Within MACE-MPA-0 (machine-learned potential), SnMg4GeSi2N8 (P1, #1) is found to have an atomic volume of 12.1 Å³/atom.